Simulation summary

Formula  Symmetry  System  Theory  Result
hexagonal MnSb  -  (101̄0) surface plane, 14.2-Å-thick slab  DFT (PBE)  workfunction 4.57 eV
YAlO3  Imma  Zr substituting for Y, 1 in 8  PET-OMat-S (machine-learned potential)  substitution energy 1.90 eV
MgZn₃Si₄N₈  P1  -  PET-MAD-S 1.6 (machine-learned potential)  formation energy per atom -1.10 eV per atom
Li₃AlGa₂O₆  C2/m  -  DFT (PBEsol)  average bond length from Al to its 6 closest atoms 1.931 Å; average bond length from Ga to its 6 closest atoms 1.998 Å